With PET-OMat-S (machine-learned potential), we obtain for Co4HfTiSi4 (space group Cmmm) a lowest optical phonon at the zone centre (negative if imaginary) of 86.78 cm⁻¹.
With DFT (PBEsol), we obtain for the scandium indium gallium oxide Sc2InGaO6 (space group R3) ((11-20) plane strained biaxially by -1%) a computed smallest direct gap of 3.884 eV.